Simulation summary

SrTeF6 [C2/m], (010) surface, 9.5 Å film by DFT (LDA) → electron affinity 3.60 eV
Ba4Sr5Ir [I4/mmm], neutral Sr interstitial, 30-atom cell by r2SCAN+SOC → N(E) within ~0.4 eV of E$_{F}$ 1.111 states/eV per atom
intermetallic Au$_{8}$Ga$_{3}$Sn$_{2}$ [No. 12], silicon substitutional on gallium (8-fold site), 1 in every 6 substituted by DFT-PBEsol → substitutional energy 0.51 eV
Mg$_{2}$SiO$_{4}$ [No. 36], gallium substitutional on silicon, 1 in every 6 substituted by DFT-r2SCAN → net μ$_{spin}$ per cell 1 Bohr magnetons, maximum site-projected spin moment 0.151 Bohr magnetons
intermetallic Ba$_{5}$Pd$_{2}$Sn [No. 69], potassium substitutional on barium (site 3 of 3), 1 in every 20 substituted by DFT-PBEsol (remark: doubtful: the moment doesn't fit the electron count, so bands are partly filled on this k-mesh) → net μ$_{spin}$ per cell 1.226 Bohr magnetons, maximum site-projected spin moment 0.029 Bohr magnetons
intermetallic Zr$_{5}$RuCo$_{4}$ [No. 123], (110)-oriented surface, thickness t = 4.5 Å by PBEsol+SOC (remark: doubtful: it includes the strain energy of another functional's geometry) → surface energy γ 1.69 J/m²
PuIr2 [Fd-3m], Hf substituting for Pu, 1 in 8 by DFT (LDA) → N(E) within ~0.4 eV of E$_{F}$ 2.043 states/eV per atom, DOS spin polarization near E$_{F}$ 65.82 %, net μ$_{spin}$ per cell 33.3 Bohr magnetons, maximum site-projected spin moment 4.685 Bohr magnetons
TaCo2NiSi5 [P3m1], (11-20) surface, 7.6 Å film by BLYP → N(E) within ~0.2 eV of E$_{F}$ 0.504 states/eV per atom
RaCrS$_{2}$ (radium chromium sulfide) [No. 129], (001)-oriented surface, thickness t = 9.1 Å by DFT-r2SCAN → vacuum work function 2.91 eV
Ca$_{5}$Ir$_{3}$S$_{12}$ (calcium iridium sulfide) [No. 189] by vdW-DF-cx (remark: doubtful: it includes the strain energy of another functional's geometry) → formation energy from the elements -1.33 eV atom⁻¹
intermetallic Fe$_{3}$Al [No. 139], (100)-oriented surface, thickness t = 10.0 Å by DFT-PBEsol → net spin moment 1.56 μB/atom
intermetallic Ta$_{12}$Ag$_{2}$Ir$_{13}$ [No. 5], far configuration by PET-OMAD-S (machine-learned potential) (remark: doubtful: the cells may differ in a second way, such as a distortion that only some of them made, so their differences needn't come from the stated change) → pair interaction energy (negative = attractive) 0.036 eV
FrNa2Bi [Pmmn] by PET-MAD-S 1.6 (machine-learned potential) → formation energy from the elements -0.46 eV atom⁻¹
HfTiInAl [P4mm], Nb substituting for Hf, 1 in 8 by r2SCAN+D3(BJ)-ATM → substitutional energy 0.10 eV
Ti2GaN [P63/mmc], In substituting for Ga, 1 in 8 by DFT-HSE06 → N(E) within ~0.4 eV of E$_{F}$ 0.313 states/eV per atom
BaCaSnSb2 [C2] by PET-MAD-S 1.6 (machine-learned potential) → volume per atom 33.1 Å^3/atom
Co$_{2}$WSi$_{2}$ (cobalt tungsten silicide) [No. 139], (100)-oriented surface, thickness t = 5.3 Å by DFT-r2SCAN → surface energy γ 2.54 J/m²
MgCd$_{4}$HgTe$_{6}$ (magnesium cadmium mercury telluride) [No. 8], neutral vacant tellurium site (site 6 of 6), 36 atoms per supercell, pure elements as reference by PET-MAD-S 1.6 (machine-learned potential) → E$_{f}$ 2.11 eV
intermetallic V$_{6}$CrGa [No. 200], silicon substitutional on gallium, 1 in every 4 substituted by DFT-r2SCAN → lattice parameter a 4.705 Å, average distance from the impurity site to the 12 nearest atoms 2.615 Å, relative change in volume per atom -0.546 %
ErCu2Si2 [I4/mmm] by PBEsol+SOC → calculated bandgap energy 0.00 eV
Ni4Cu [I4/m], (110) surface, 7.8 Å film by vdW-DF-cx → net spin moment 0.47 μB/atom
CsCdTlCl6 [P312], neutral Cl vacancy, 27-atom cell by DFT (LDA) → calculated widest DOS gap near the Fermi level E$_{F}$ 1.652 eV, calculated E$_{LUMO}$ − E$_{HOMO}$ 0.105 eV
cubic Nb$_{3}$Sn, molybdenum substitutional on tin, 1 in every 8 substituted by SCAN+rVV10 → N(E) within ~0.4 eV of E$_{F}$ 0.966 states/eV per atom
intermetallic Mg$_{2}$Sc$_{2}$Ag$_{3}$ [No. 166], (0001)-oriented surface, thickness t = 21.3 Å by PET-OMat-S (machine-learned potential) → surface energy γ 0.68 J/m²